DFT results

Tl₂AsF₅ (space group I4mm) by HSE06 → lowest q = 0 optical phonon frequency ν_opt (minus sign if imaginary) -36.14 cm^-1
Rh₂Ni₃ (space group I4/mmm) by PET-OMat-S (machine-learned potential) → volume per atom 12.2 Å³ per atom
Zn₂Ge₂P₃Bi (space group C2) by PET-OMAD-S (machine-learned potential) → heat of formation -0.06 eV/atom
Ta₄FeCo (space group I422), +3% shear strain between [110] and [001] by PBEsol → lowest q = 0 optical phonon frequency ν_opt (minus sign if imaginary) 92.24 cm^-1
ordered Mg₀.₅Hg₀.₅S (space group Cm) by TASK → calculated bandgap energy 2.64 eV
In₆Bi₂SbTe₂Se (space group Cm) by HSE06 → volume per atom 28.9 Å³ per atom
Zr2AlSi2 (space group Immm) by HSEsol → calculated bandgap energy 0.00 eV
AlB2-type ZrB₂ by r2SCAN → electron MFP at room temperature 46.86 nm
ordered GeS₀.₅Se₁.₅ (space group Cm) by r2SCAN+D3(BJ) → hole effective mass (harmonic mean over directions) 1.573 m_0
ordered Cs₀.₅Rb₀.₅PF₄ (space group C2) by SevenNet-l3i5+D3(BJ) (machine-learned potential) → volume per atom 19.7 Å³ per atom
ordered In₀.₅Ga₀.₂₅Al₀.₂₅Sb (space group P3m1) by LDA → D(E) averaged from about 0.2 eV below to about 0.2 eV above EF 0.034 states/eV per atom
V6RuPd (space group Pm-3) by SevenNet-0 (machine-learned potential) → vL (polycrystal) 5.547 km/s, transverse sound velocity vt of the polycrystalline aggregate 1.899 km/s, θD^el 268.3 K